At the DFT (PBEsol) level, SnGe$_{4}$Se$_{2}$Te$_{3}$ (Cm, monoclinic) shows a Debye temperature (elastic) of 242.3 K.
According to MACE-MPA-0 (machine-learned potential), YTaN$_{2}$O (Fmm2, orthorhombic) has an E$_{f}$ of -1.94 eV/atom.
According to HSE06 hybrid DFT, ZrTaZn$_{4}$ (F$\bar{4}$3m, cubic) has a lowest zone-center optical phonon frequency (negative if imaginary) of 91.66 1/cm.
At the vdW-DF2 level, CsInS2 (R-3m) shows a lowest zone-center optical phonon frequency (negative if imaginary) of 55.25 1/cm.
At the DFT-LDA level, lead aluminate (PbAl$_{2}$O$_{4}$) (P6$_{3}$22, hexagonal) (remark: without LO-TO splitting) shows a top zone-centre optical mode of 1029 1/cm.
According to PBEsol+D3(BJ)-ATM, Cs$_{2}$SnCl$_{4}$IBr (I4mm, tetragonal) has an average volume per atom of 31.4 Å3/atom.
According to DFT-LDA, rubidium pentafluoroantimonate (Rb$_{2}$SbF$_{5}$) (Cmcm, orthorhombic) (remark: doubtful: it includes the strain energy of another functional's geometry) has an E$_{f}$ of -2.81 eV/atom.
At the PET-OMAD-S (machine-learned potential) level, La$_{2}$GaSi$_{3}$ (Pmm2, orthorhombic) shows an E$_{f}$ of -0.67 eV/atom.
At the DFT (PBEsol) level, SnGeSi$_{4}$ (P3m1, trigonal) (+1.6% [0001] uniaxial strain) shows an average volume per atom of 22.8 Å3/atom.
At the r2SCAN+D3(BJ) level, ZrPb2S5Se (P3m1) (on the lattice of ZrSn2S5Se) shows a lowest zone-center optical phonon frequency (negative if imaginary) of 18.80 1/cm.
According to DFT (PBEsol), ZnCd3As8 (P-3m1) has an elastic stiffness constant C$_{33}$ of 78.42 GPa, an elastic stiffness constant C$_{44}$ of 22.86 GPa, a highest Γ-point phonon frequency of the simulation cell of 200.6 1/cm, a mixing energy relative to CdAs$_{2}$ and ZnAs$_{2}$ in the P$\bar{3}$m1 structure of 9.604 meV per atom, a Hill-averaged Poisson ratio of 0.331 and a longitudinal wave velocity of the polycrystalline aggregate of 3.533 km s⁻¹.
According to DFT (PBEsol), SrCaNi2Zn (Imm2) has an E$_{f}$ of -0.15 eV/atom.